Compound & Symmetry & Method & Result \\
\hline
CrTeI & I41md & r2SCAN+rVV10 & spin-spiral energy gain over the lowest collinear state 0.0 meV per magnetic atom; magnitude of the spin-spiral wave vector q 0 ° per nm; spin-spiral turn angle between the closest neighbors that turn, measured from collinear alignment 0.00 deg; relative reduction in the energy cost of a spin twist due to competing magnetic couplings 55 % \\
monoclinic Mg(VO)2(PO4)2 & C2/m & r2SCAN+U & spin-spiral energy gain over the lowest collinear state 0.0 meV per magnetic atom; spin-spiral turn angle between the closest neighbors that turn, measured from collinear alignment 0.00 deg; magnitude of the spin-spiral wave vector q 0 ° per nm \\
Nd4Cu5O11 & C2/m & r2SCAN+U & spin-spiral energy gain over the lowest collinear state 3.2 meV per magnetic atom; magnitude of the spin-spiral wave vector q 285 ° per nm; pitch length of the magnetic spiral 13 Å; spin-spiral turn angle between the closest neighbors that turn, measured from collinear alignment 80 deg \\
CoNiGe & P63/mmc & r2SCAN & spin-spiral energy gain over the lowest collinear state 0.0 meV per magnetic atom; magnitude of the spin-spiral wave vector q 0 ° per nm; spin-spiral turn angle between the closest neighbors that turn, measured from collinear alignment 0.00 deg \\